DFT results

[PBEsol on HSE06 geometries] α-Al2O3 (R-3c), La on Al's site next to interstitial Cu, charge 0, spin 1/2, about C1 symmetry, nucleus: Cu with 3 O at 1.95 to 2.00 Å and 1 Al at 2.17 Å, part of the defect and with the most spin (remark: transition-metal guests' couplings missed their lab check; this charge is never the stable one): isotropic ⁶³Cu HFCC = 2862 MHz, dipolar ⁶³Cu hyperfine coupling A_dip (A∥ = A_iso + 2A_dip) = 43.4 MHz
[DD-PBE0 on HSE06 geometries] cubic Y2O3 (Ia-3), Cu on Y's site, charge 0, spin 1, on the Y site with 6 O at a mean 2.28 Å, about S6 symmetry, nucleus: Cu with 6 O at 2.13 Å, part of the defect and with the most spin (remark: transition-metal guests' couplings missed their lab check; much of the isotropic part may be the PAW potential's error; the orbital term is left out, and may be large): isotropic ⁶³Cu HFCC = -318 MHz
[PBEsol on HSE06 geometries] monoclinic HfO₂, lanthanum-copper pair (La_Hf–Cuᵢ), charge -1, spin 1/2, about C1 symmetry, nucleus: Cu with 3 O at 1.94 to 2.23 Å and 4 Hf at 2.59 to 2.77 Å, part of the defect and with the most spin (remark: transition-metal guests' couplings missed their lab check; this charge is never the stable one; much of the isotropic part may be the PAW potential's error; the orbital term is left out, and may be large): isotropic ⁶³Cu HFCC = 1793 MHz
[HSE] ZnO, copper-gallium pair (Cu_Zn–Ga_Zn), charge +1, spin 1/2, about C1 symmetry, nucleus: Cu with 4 O at 1.91 to 2.20 Å, part of the defect and with the most spin (remark: transition-metal guests' couplings missed their lab check; much of the isotropic part may be the PAW potential's error; the orbital term is left out, and may be large): isotropic ⁶³Cu HFCC = -240 MHz